formula, case, theory, remark, "adsorption energy of the intact molecule, negative when bound [eV]"
amorphous SiO2 with 4.1 OH/nm², "WF6 adsorbed on a full inhibitor layer of acetic acid (bound by AcOH + OH* → C2H3O2* + H2O; 3.4 per nm²), less one molecule per cell,, 1.45 nm² supercell", ωB97M-V//r²SCAN+rVV10, not checked against measurements; one patch of a glass that a learned potential made; the slab has a lower form, -0.38
amorphous HfO2 with 6.7 OH/nm², "HfI4 adsorbed on a full inhibitor layer of aniline (bound by aniline + OH* → C6H6N* + H2O; 4.2 per nm²), less one molecule per cell,, 1.19 nm² supercell", HSE06-D3(BJ)//r²SCAN+rVV10, not checked against measurements; one patch of a glass that a learned potential made, -1.10
bare Ru(0001), "(cyclopentadienyl)tris(dimethylamido)hafnium adsorbed on a full inhibitor layer of 2,2,6,6-tetramethyl-3,5-heptanedione (enol) (bound by Hthd → C11H19O2* + ½ H2; 1.9 per nm²), 1.57 nm² cell", rev-vdW-DF2//r²SCAN+rVV10, not checked against measurements, -0.60
"hydroxylated monoclinic ZrO2(-111), with 4.5 bridging OH per nm²", "bis(ethylbenzene)molybdenum adsorbed, 1.33 nm² cell", HSE06-D3(BJ)//r²SCAN+rVV10, not checked against measurements, -1.43
amorphous Si3N4 surface with 4.3 NH2 nm⁻² and 4.3 NH nm⁻², "MoCl5 adsorbed on a full inhibitor layer of acetylacetone (enol) (bound by Hacac + NH2* → C5H7O2* + NH3; 3.4 per nm²), 1.16 nm² supercell", optB88-vdW//r²SCAN+rVV10, not checked against measurements; one patch of a glass that a learned potential made; the slab has a lower form, -1.54
bare W(110), "HfCl4 adsorbed on a full inhibitor layer of 3-hexyne (bound by hexyne → C6H9* + ½ H2; 3.4 per nm²), less one molecule per cell,, 1.48 nm² cell", optB88-vdW//r²SCAN+rVV10, not checked against measurements, -0.73
amorphous Al2O3 with 7.2 OH/nm², "MoOCl4 adsorbed on a full inhibitor layer of aniline (bound by aniline + OH* → C6H6N* + H2O; 4.5 per nm²), less one molecule per cell,, 1.11 nm² supercell", HSE06-D3(BJ)//r²SCAN+rVV10, not checked against measurements; includes a rearrangement of the surface; one patch of a glass that a learned potential made; the slab has a lower form, -1.44
bare TiN(100), "MoO2Cl2 adsorbed on a full inhibitor layer of ethanol (bound by EtOH → C2H5O* + ½ H2; 6.7 per nm²), 1.78 nm² cell", optB88-vdW//r²SCAN+rVV10, "not checked against measurements; its electronic state is in doubt; the adsorbed precursor is ionized, so this holds only at about one per cell", -0.74
bare Mo(110) surface, "bis(ethylcyclopentadienyl)ruthenium adsorbed on a full inhibitor layer of ethanol (bound by EtOH → C2H5O* + ½ H2; 5.9 per nm²), less one molecule per cell,, 1.54 nm² supercell", optB88-vdW//r²SCAN+rVV10, not checked against measurements; the reference layer relaxed to a lower form, -0.81
bare C54-TiSi2(001), "HfCl4 adsorbed on a full inhibitor layer of trimethoxy(propyl)silane (bound by Si(nPr)(OMe)3 → SiC5H13O2* + CH3O*; 1.3 per nm²), 1.57 nm² cell", optB88-vdW//r²SCAN+rVV10, not checked against measurements; the slab has a lower form, -1.40
"Co native oxide surface model: wurtzite CoO(0001), 5.7 OH/nm², all bridging", "tetrakis(dimethylamido)hafnium adsorbed on a full inhibitor layer of butanethiol (bound by BuSH + OH* → C4H9S* + H2O; 5.7 per nm²), less one molecule per cell,, 1.40 nm² supercell", HSE06-D3(BJ)//r²SCAN+rVV10, not checked against measurements, -0.58
bare Cu(111), "tricarbonyl(trimethylenemethane)ruthenium adsorbed on a full inhibitor layer of methanesulfonic acid (bound by MeSO3H → CH3SO3* + ½ H2; 5.4 per nm²), less one molecule per cell,, 1.48 nm² cell", r²SCAN+rVV10, not checked against measurements; the reference layer relaxed to a lower form, -0.63